Calculated properties

Fm-3m Ir2P(110) on P21/c Ca3WO6(010)
functional: r2SCAN+rVV10
remark: this method failed a lab check: work of separation
work of separation W_sep: 1.50 J/m^2

Fm-3m Ca(100) on R-3m CaGa2As2(10-14)
functional: r2SCAN+rVV10
remark: this method failed a lab check: work of separation
work of separation W_sep: 1.38 J/m^2

Fm-3m Pt(111) on P213 RhSi(100)
functional: r2SCAN+rVV10
work of separation W_sep: 3.68 J/m^2
shortest interatomic distance across the interface: 2.37 Å
contact potential difference Φ(film) − Φ(substrate): 1.29 eV

chalcopyrite MgGeAs2(100) on an orthorhombic AlGaN2(010) [wurtzite (10-10)] substrate
functional: r2SCAN+rVV10
work of separation W_sep: 1.59 J/m^2
shortest interatomic distance across the interface: 1.96 Å
interface dipole (ID): 0.652 eV

Fd-3m TiW(100) [bcc (100)] on I-42m NiSi3P4(100)
functional: r2SCAN+rVV10
remark: this method failed a lab check: work of separation
work of separation W_sep: 4.44 J/m^2

cubic YN(100) on a rhombohedral InF3(10-14) substrate
functional: r2SCAN+rVV10
work of separation W_sep: 1.47 J/m^2
shortest interatomic distance across the interface: 2.19 Å
interface dipole (ID): -2.58 eV

face-centered cubic Au(111) on a hexagonal LaZn5(0001) substrate, coincidence cell 2
functional: r2SCAN+rVV10
work of separation W_sep: 3.06 J/m^2
shortest interatomic distance across the interface: 2.49 Å
contact potential difference Φ(film) − Φ(substrate): 0.452 eV

monoclinic Lu2SiO5(20-1) on a hexagonal WSe2(0001) substrate
functional: r2SCAN+rVV10
work of separation W_sep: 0.383 J/m^2
shortest interatomic distance across the interface: 2.74 Å
interface dipole (ID): 0.141 eV